- amorphous InGaZnO_x (In/Ga/Zn molar ratio 10/1/1), In atom (bonded to 5 O; 2.62 Å from the defect) at interstitial H (charge +1; as a hydroxyl; nearest metals In at 2.6 Å, In at 2.6 Å, In at 3.0 Å, In at 3.1 Å and In at 3.2 Å): LAK on r2SCAN geometries (remark: such values missed their lab check, which had only other elements; a learned potential made the glass; includes a lasting rearrangement of the glass) ¹¹⁵In C_Q 201 MHz
- MeSH adsorbed on Ru(0001), with a quarter layer of O in hcp hollows (2×2), coverage 0.99 per nm², intact: r2SCAN+rVV10 shortest bond from adsorbate S to surface Ru 2.39 Å, S-H(ads)···O hydrogen bond length (shortest, H···O) 2.23 Å, largest Δd(S-H) on adsorption 0.010 Å, largest Δd(S-C) on adsorption 0.006 Å, largest Δd(C-H) on adsorption 0.001 Å
- gas-phase reaction Si(OMe)4 → Si(OMe)3 + OMe: CCSD(T)//PBE0-D3(BJ) (remark: not checked against measurements) bond dissociation enthalpy, ΔH_298 525.5 kJ/mol
- AlSb [No. 216], Sb-site Ge at the (111) ISF, charge -1, relative to its site in the bulk on the polar fault's lower-energy side: r2SCAN (VASP) (remark: not checked against measurements; uncertain by about 0.005 eV from the potential step across the fault) site energy at 0.5 Å from the fault center toward the anion face (hexagonal stacking) 0.037 eV, relative energy of the site with local hexagonal stacking 3.1 Å from the fault midplane on the cation-face side 0.027 eV, site energy at 4.0 Å from the fault center toward the anion face (cubic stacking) 0.013 eV, site energy at 11.2 Å from the fault center toward the anion face (cubic stacking) 0.000 eV
- clean (110) surface of tungsten, isopropoxodimethylaluminium adsorbed on a full inhibitor layer of bis(dimethylamino)dimethylsilane (bound by SiMe2(NMe2)2 → SiC4H12N* + C2H6N*; 1.3 per nm²), 1.48 nm² cell, gas at 10 Pa: transition-state theory on rev-vdW-DF2//r2SCAN+rVV10 (remark: not checked against measurements; with estimated vibrations) base-10 logarithm of the equilibrium fractional coverage of the intact adsorbate at 250 °C, without reactions -9.5
- gas-phase reaction AlH2Cp → AlHCp + H: a collision-limit estimate on r2SCAN-D4//PBE0-D3(BJ) with Lindemann falloff (remark: not checked against measurements) log10 of the upper-bound first-order rate constant (s⁻¹) at 300 °C under 100 Pa of N2 -12.1
- isolated neutral Si–Tc diatomic system, lowest electronic state found, head-on collision, by centre-of-mass energy: scalar-relativistic Hartree-Fock (remark: not checked against measurements) minimum internuclear distance at a collision energy of 1000 eV 0.523 Å, minimum internuclear distance at a collision energy of 3000 eV 0.3522 Å
- Si, technetium at a substitutional site (TcSi), charge +1, spin 1, about Td symmetry, nucleus: Si with 3 Si at 2.36 Å and 1 Tc at 2.42 Å, 2.42 Å from the atom with the most spin, mean of 4 alike: r2SCAN on HSE06 geometries (remark: not fully relaxed) atomic spin population (Voronoi partitioning) -0.015 electrons